DFT results

Q: What does r2SCAN meta-GGA give for LaMgO6RuSr (Pc, No. 7)?
A: The cell volume per atom is 12.2 Å^3/atom.

Task: estimate the Boltzmann equation in r²SCAN+rVV10 result for CrGeS3 (R-3, No. 148) (remark: without scattering by spins).
Answer: lattice thermal conductivity anisotropy κ_max/κ_min at 300 K (dispersion-corrected r2SCAN) 9.1, minimum over directions of the lattice thermal conductivity κl at 300 K from r2SCAN Boltzmann transport 3.11 W/m-K and orientation-averaged phonon thermal conductivity at 300 K from r²SCAN Boltzmann transport calculations 19.95 W/m-K

Q: What does r2SCAN meta-GGA give for a (211) slab of yttrium iridium germanide (Y4Ir7Ge6) (Im-3m, No. 229)?
A: The WF is 3.88 eV.

Task: estimate the r2SCAN meta-GGA result for double perovskite AlCa2NbO6 (010).
Answer: surface formation energy 1.42 J/m²

Q: What does r2SCAN meta-GGA give for Pu2Ga3Al (P63/mmc)?
A: The largest site-resolved magnetic moment is 5.08 Bohr magnetons, the μ0M is 0.00 T, the absolute DOS spin polarization at EF is 0.00 % and the energy advantage of parallel spin alignment over the best alternative arrangement is -6 meV per magnetic atom.

Task: estimate the r2SCAN meta-GGA result for magnesium silver antimonide (I-4c2, No. 120).
Answer: magnetization M 0.00 μB per atom

Q: What does r2SCAN meta-GGA give for Sc2Ir intermetallic (Fd-3m, No. 227)?
A: The cell volume per atom is 19.2 Å^3/atom.

Q: What does G0W0@r²SCAN give for zirconium titanium antimonide (ZrTi2Sb) (Cmcm, No. 63) (start: r²SCAN)?
A: The inelastic lifetime τ of 2 eV electrons in the G0W0 approximation is 4.5 fs, the electron IMFP at 2 eV (G0W0) is 0.9 nm, the G0W0 hole lifetime at 2 eV is 3.5 fs, the hot-hole inelastic mean free path λh at 2 eV from one-shot GW is 0.6 nm and the electron IMFP at 5 eV (G0W0) is 0.4 nm.